Calculated properties

| Compound | Symmetry | System | Functional | Remark | Ionisation energy [eV] | measured |
|---|---|---|---|---|---|---|
| (10-10)-oriented trigonal KBiS2 surface | P-3m1, no. 164 | 7.0-Å-thick slab | DFT-r2SCAN | - | 5.43 | - |
| Ni2PtF8 | - | (001)-oriented film, slab thickness of about 8 Å, indexed in the ordered cell, F atoms nearest the surface replaced with H | DFT-HSE06 | - | 7.90 | - |
| (010)-oriented monoclinic Sr2SnO2S2 surface | C2/m, no. 12 | 3.8-Å-thick slab | DFT-HSE06 | - | 7.14 | - |
| (11-20)-oriented rhombohedral ordered K0.8Na0.2At surface | R-3m, no. 166 | 10.0-Å-thick slab | DFT-r2SCAN | - | 5.44 | - |
| triclinic SnAu2F8 | P-1, no. 2 | atomically thin sheet, 1 monolayer | rVV10 | - | 9.03 | - |
| (11-20)-oriented trigonal MgCdSSe surface | P3m1, no. 156 | 10.4-Å-thick slab | DFT (LDA) | - | 6.31 | - |
| (100)-oriented tetragonal Cs2NiBr5 surface | I4mm, no. 107 | 18.8-Å-thick slab | HISS | - | 7.23 | - |
| (100)-oriented orthorhombic Cd2ZnSeTe2 surface | Cmc21, no. 36 | 19.8-Å-thick slab | rMS-RPBEl | - | 5.30 | - |
| ordered Cd0.6Zn0.4S | - | (100)-oriented film, roughly 8 Å in thickness, a {110} face of the cubic parent, outermost sulfur substituted with selenium | DFT-r2SCAN | - | 5.91 | - |
| Mg2VI6 | C2/m | sheet, 2 layers | HSE06+D3(BJ) | - | 6.41 | - |
| (010)-oriented monoclinic ordered CdS0.6Se0.4 surface | Cm, no. 8 | 4.2-Å-thick slab | HSE06@PBE | - | 6.49 | - |
| AsSeCl | - | neutral Cl vacancy in a sheet, 36-atom cell | TASK | doubtful | 5.20 | - |
| (10-10)-oriented trigonal Cs3F2Cl surface | P-3m1, no. 164 | 7.6-Å-thick slab | DFT-r2SCAN | - | 5.70 | - |
| CsO3Br | R3m | (11-20) surface, 6.4 Å film | r2SCAN+D4 | - | 6.73 | - |
| (11-20)-oriented trigonal TlCoBiCl6 surface | P312, no. 149 | 6.7-Å-thick slab | DFT-r2SCAN | - | 6.73 | - |
| (11-20)-oriented trigonal Hg2ZnTe3 surface | P3m1, no. 156 | 9.0-Å-thick slab | OFR2 | - | 5.08 | - |
| (11-20)-oriented rhombohedral InAl3PAs3 surface | R3m, no. 160 | 10.1-Å-thick slab | DFT (LDA) | - | 5.51 | - |
| α-Rb2Te | Pnma | (010) surface, 11.0 Å film | DFT-PBEsol | - | 3.28 | Rb2Te (phase not stated): ionisation energy 3.7 eV (photoemission threshold) |
| (10-10)-oriented hexagonal ZnTe surface | P63mc, no. 186 | 7.4-Å-thick slab | DFT-r2SCAN | - | 5.41 | ZnTe (cubic): ionisation energy 5.76 eV (298 K, photoelectric threshold) |
| SrGeF6 | Fm-3m | (001) surface, 12.6 Å film | r2SCAN+rVV10 | - | 9.20 | - |
| (100)-oriented monoclinic K2CdSnS4 surface | C2, no. 5 | 17.7-Å-thick slab | DFT (LDA) | - | 5.70 | - |
| (110)-oriented monoclinic AuAlS2 surface | P2/c, no. 13 | 6.3-Å-thick slab | DFT-r2SCAN | - | 6.78 | - |
| Li2TeI6 | - | sheet | DFT-r2SCAN | - | 6.61 | - |
| CrPS3Te | C2/m | sheet, 2 layers | r2SCAN+rVV10 | - | 6.09 | - |